zircon-type YPO₄ / DD-RSH-CAM with spin-orbit coupling / calculated lowest direct band-to-band transition energy minus band gap in DD-RSH-CAM 0.03 eV
Mg₂AsN₃ (Cmc2₁, orthorhombic) / DD-RSH-CAM with spin-orbit coupling / calculated lowest direct band-to-band transition energy minus band gap in DD-RSH-CAM 0.07 eV
BaBi₂O₄ (C2/m, monoclinic) / DD-RSH-CAM with spin-orbit coupling / calculated lowest direct band-to-band transition energy minus band gap in DD-RSH-CAM 0.09 eV
Mg2SeS (R-3m) / DD-RSH-CAM with spin-orbit coupling / calculated lowest direct band-to-band transition energy minus band gap in DD-RSH-CAM 0.88 eV
AgZn₂AlO₄ (I4̄2m, tetragonal) / DD-RSH-CAM with spin-orbit coupling / calculated lowest direct band-to-band transition energy minus band gap in DD-RSH-CAM 0.59 eV
PbZrO₃ (Amm2, orthorhombic) / DD-RSH-CAM with spin-orbit coupling / calculated lowest direct band-to-band transition energy minus band gap in DD-RSH-CAM 0.35 eV
SrCu2O2 (I41/amd) / DD-RSH-CAM with spin-orbit coupling / calculated lowest direct band-to-band transition energy minus band gap in DD-RSH-CAM 0.10 eV
Sr₃V₂O₈ (R3̄m, rhombohedral) / DD-RSH-CAM with spin-orbit coupling / calculated lowest direct band-to-band transition energy minus band gap in DD-RSH-CAM 0.23 eV
Na₂Sn₄O₉ (P3̄c1, trigonal) / DD-RSH-CAM with spin-orbit coupling / calculated lowest direct band-to-band transition energy minus band gap in DD-RSH-CAM 0.00 eV
Ag₂SiP₂ (I4̄2d, tetragonal) / DD-RSH-CAM with spin-orbit coupling / calculated lowest direct band-to-band transition energy minus band gap in DD-RSH-CAM 0.02 eV
CrVO4-type InVO₄ / DD-RSH-CAM with spin-orbit coupling / calculated lowest direct band-to-band transition energy minus band gap in DD-RSH-CAM 0.00 eV
CaTi2SnO6 (Amm2) / DD-RSH-CAM with spin-orbit coupling / calculated lowest direct band-to-band transition energy minus band gap in DD-RSH-CAM 0.00 eV
Ga₂Se₃ (P6₁, hexagonal) / DD-RSH-CAM with spin-orbit coupling / calculated lowest direct band-to-band transition energy minus band gap in DD-RSH-CAM 0.00 eV
InNb₃O₉ (P2₁, monoclinic) / DD-RSH-CAM with spin-orbit coupling / calculated lowest direct band-to-band transition energy minus band gap in DD-RSH-CAM 0.13 eV
Ag₂TeS₃ (Cc, monoclinic) / DD-RSH-CAM with spin-orbit coupling / calculated lowest direct band-to-band transition energy minus band gap in DD-RSH-CAM 0.00 eV
Sb(BF₄)F₄ (Cmcm, orthorhombic) / DD-RSH-CAM with spin-orbit coupling / calculated lowest direct band-to-band transition energy minus band gap in DD-RSH-CAM 0.00 eV
wurtsalt ZnZrN₂ / DD-RSH-CAM with spin-orbit coupling / calculated lowest direct band-to-band transition energy minus band gap in DD-RSH-CAM 0.66 eV
RaLaAlO₄ (P2₁2₁2₁, orthorhombic) / DD-RSH-CAM with spin-orbit coupling / calculated lowest direct band-to-band transition energy minus band gap in DD-RSH-CAM 0.00 eV
Hg₂GeSe₄ (I4̄, tetragonal) / DD-RSH-CAM with spin-orbit coupling / calculated lowest direct band-to-band transition energy minus band gap in DD-RSH-CAM 0.00 eV
C₂SO₄F₄ (P2₁/c, monoclinic) / DD-RSH-CAM / calculated lowest direct band-to-band transition energy minus band gap in DD-RSH-CAM 0.02 eV
Cs₂AgNbSe₄ (Fddd, orthorhombic) / DD-RSH-CAM with spin-orbit coupling / calculated lowest direct band-to-band transition energy minus band gap in DD-RSH-CAM 0.14 eV
ilmenite-type LiAsO₃ / DD-RSH-CAM with spin-orbit coupling / calculated lowest direct band-to-band transition energy minus band gap in DD-RSH-CAM 0.18 eV
Cd₂SeS (I4̄2d, tetragonal) / DD-RSH-CAM with spin-orbit coupling / calculated lowest direct band-to-band transition energy minus band gap in DD-RSH-CAM 0.00 eV
La2H4Se (P-3m1) / DD-RSH-CAM with spin-orbit coupling / calculated lowest direct band-to-band transition energy minus band gap in DD-RSH-CAM 0.39 eV
double perovskite Ba₂ScSbO₆ / DD-RSH-CAM with spin-orbit coupling / calculated lowest direct band-to-band transition energy minus band gap in DD-RSH-CAM 0.01 eV
AgZn₂AlSe₄ (I4̄2m, tetragonal) / DD-RSH-CAM with spin-orbit coupling / calculated lowest direct band-to-band transition energy minus band gap in DD-RSH-CAM 0.00 eV
M-type YTaO₄ / DD-RSH-CAM with spin-orbit coupling / calculated lowest direct band-to-band transition energy minus band gap in DD-RSH-CAM 0.15 eV
K₂CdTe₂ (Ibam, orthorhombic) / DD-RSH-CAM with spin-orbit coupling / calculated lowest direct band-to-band transition energy minus band gap in DD-RSH-CAM 0.00 eV
cubic SrTiO₃ / DD-RSH-CAM with spin-orbit coupling / calculated lowest direct band-to-band transition energy minus band gap in DD-RSH-CAM 0.42 eV
ferroelectric LiNbO₃ / DD-RSH-CAM with spin-orbit coupling / calculated lowest direct band-to-band transition energy minus band gap in DD-RSH-CAM 0.10 eV
ScGaO₃ (P6₃cm, hexagonal) / DD-RSH-CAM with spin-orbit coupling / calculated lowest direct band-to-band transition energy minus band gap in DD-RSH-CAM 0.15 eV
CsNdZnTe₃ (Cmcm, orthorhombic) / DD-RSH-CAM (remark: 4f levels left out) / calculated lowest direct band-to-band transition energy minus band gap in DD-RSH-CAM 0.06 eV